[ωB97M-V//ωB97X-D3(BJ)] the gas-phase dissociation RhCp(chd) → Rh(chd) + Cp, chd: 1,3-cyclohexadiene (remark: not checked against measurements): bond dissociation energy at 0 K = 4.41 eV
[B2GP-PLYP-D3(BJ)//ωB97X-D3(BJ)] AsO₂F → AsOF + O (gas phase) (remark: not checked against measurements): bond dissociation energy at 0 K = 2.59 eV
[PBE0-D3(BJ)//ωB97X-D3(BJ)] gas-phase dissociation HNEtMe → CH3NHCHCH3 + H, parent molecule: ethylmethylamine (remark: not checked against measurements): bond dissociation energy at 0 K = 3.65 eV
[CCSD(T)//ωB97X-D3(BJ)] reaction TaCl(OH)(g) → TaCl(g) + OH(g) (remark: not checked against measurements; includes a large, rough spin-orbit shift; a ground state's spin is unsure): bond dissociation energy at 0 K = 5.56 eV
[B2GP-PLYP-D3(BJ)//ωB97X-D3(BJ)] the gas-phase dissociation GeHMe3 → GeHMe2 + CH3 (remark: not checked against measurements): bond dissociation energy at 0 K = 3.36 eV
[ωB97M-V//ωB97X-D3(BJ)] GaHFCl → GaHF + Cl (gas phase) (remark: not checked against measurements): bond dissociation energy at 0 K = 4.33 eV
[B2GP-PLYP-D3(BJ)//ωB97X-D3(BJ)] gas-phase dissociation GeCl3(StBu) → GeCl2(StBu) + Cl (remark: not checked against measurements): bond dissociation energy at 0 K = 3.75 eV
[r2SCAN-D4//ωB97X-D3(BJ)] the gas-phase dissociation ZnMe(vinyl) → ZnMe + C2H3 (remark: not checked against measurements): bond dissociation energy at 0 K = 3.25 eV
[r2SCAN-D4//ωB97X-D3(BJ)] gas-phase dissociation GaMe2(OPh) → GaMe2 + OPh (remark: not checked against measurements): bond dissociation energy at 0 K = 3.30 eV
[ωB97M-V//ωB97X-D3(BJ)] gas-phase dissociation SiEt(OMe)2 → SiEt(OMe) + OCH3 (remark: not checked against measurements): bond dissociation energy at 0 K = 3.17 eV
[r2SCAN-D4//ωB97X-D3(BJ)] the gas-phase dissociation PhEt → CH2Ph + CH3, parent molecule: ethylbenzene (remark: not checked against measurements): bond dissociation energy at 0 K = 2.89 eV
[PBE0-D3(BJ)//ωB97X-D3(BJ)] the gas-phase dissociation Co(OH)2 → Co(OH) + OH (remark: not checked against measurements): bond dissociation energy at 0 K = 4.23 eV
[B2GP-PLYP-D3(BJ)//ωB97X-D3(BJ)] NF₂Cl → NF₂ + Cl (gas phase) (remark: not checked against measurements): bond dissociation energy at 0 K = 1.32 eV
[PBE0-D3(BJ)//ωB97X-D3(BJ)] the gas-phase dissociation SiH3Br → SiH2Br + H (remark: not checked against measurements): bond dissociation energy at 0 K = 3.65 eV
[r2SCAN-D4//ωB97X-D3(BJ)] the gas-phase dissociation GaMe2(SiH3) → GaMe(SiH3) + CH3 (remark: not checked against measurements): bond dissociation energy at 0 K = 2.89 eV
[ωB97M-V//ωB97X-D3(BJ)] gas-phase dissociation InMe2Br → InMe2 + Br (remark: not checked against measurements): bond dissociation energy at 0 K = 3.76 eV
[r2SCAN-D4//ωB97X-D3(BJ)] reaction AlF(OH)₂(g) → AlF(OH)(g) + OH(g) (remark: not checked against measurements): bond dissociation energy at 0 K = 5.26 eV
[CCSD(T)//ωB97X-D3(BJ)] IrClBr → IrBr + Cl (gas phase) (remark: not checked against measurements): bond dissociation energy at 0 K = 3.92 eV
[ωB97M-V//ωB97X-D3(BJ)] SbBr₂(NH₂) → SbBr(NH₂) + Br (gas phase) (remark: not checked against measurements): bond dissociation energy at 0 K = 2.79 eV
[r2SCAN-D4//ωB97X-D3(BJ)] InFBr₂ → InFBr + Br (gas phase) (remark: not checked against measurements): bond dissociation energy at 0 K = 3.11 eV
[ωB97M-V//ωB97X-D3(BJ)] the gas-phase dissociation TeH(NHMe) → TeH + NHMe (remark: not checked against measurements): bond dissociation energy at 0 K = 1.84 eV
[B2GP-PLYP-D3(BJ)//ωB97X-D3(BJ)] MoF(NH₂) → Mo(NH₂) + F (gas phase) (remark: not checked against measurements; a structure keeps a stray imaginary mode): bond dissociation energy at 0 K = 5.62 eV
[ωB97M-V//ωB97X-D3(BJ)] the gas-phase dissociation Se(CF3)Cl → SeCl + CF3 (remark: not checked against measurements): bond dissociation energy at 0 K = 2.54 eV
[r2SCAN-D4//ωB97X-D3(BJ)] gas-phase dissociation SiEtF → SiEt + F (remark: not checked against measurements): bond dissociation energy at 0 K = 6.19 eV
[PBE0-D3(BJ)//ωB97X-D3(BJ)] reaction CH₂FCHF₂(g) → CHF₂(g) + CH₂F(g), parent molecule: 1,1,2-trifluoroethane (remark: not checked against measurements): bond dissociation energy at 0 K = 3.81 eV
[B2GP-PLYP-D3(BJ)//ωB97X-D3(BJ)] gas-phase dissociation ZrCl4(PMe3) → ZrCl3(PMe3) + Cl (remark: not checked against measurements): bond dissociation energy at 0 K = 4.76 eV
[r2SCAN-D4//ωB97X-D3(BJ)] the gas-phase dissociation isoprene → CH3C(CH2)CCH2 + H, parent molecule: 2-methyl-1,3-butadiene (remark: not checked against measurements): bond dissociation energy at 0 K = 3.99 eV
[B2GP-PLYP-D3(BJ)//ωB97X-D3(BJ)] the gas-phase dissociation InMe3(thf) → InMe2(thf) + CH3, thf: tetrahydrofuran (remark: not checked against measurements): bond dissociation energy at 0 K = 2.78 eV
[B2GP-PLYP-D3(BJ)//ωB97X-D3(BJ)] reaction W(CO)₃(PH₃)(g) → W(CO)₃(g) + PH₃(g) (remark: not checked against measurements): bond dissociation energy at 0 K = 1.72 eV
[CCSD(T)//ωB97X-D3(BJ)] HfCl₃(NH₃) → HfCl₂(NH₃) + Cl (gas phase) (remark: not checked against measurements): bond dissociation energy at 0 K = 5.33 eV
[B2GP-PLYP-D3(BJ)//ωB97X-D3(BJ)] IrOI → IrO + I (gas phase) (remark: not checked against measurements; a ground state's spin is unsure): bond dissociation energy at 0 K = 2.89 eV
[CCSD(T)//ωB97X-D3(BJ)] gas-phase dissociation SbMe2(iPr) → SbMe(iPr) + CH3 (remark: not checked against measurements): bond dissociation energy at 0 K = 2.52 eV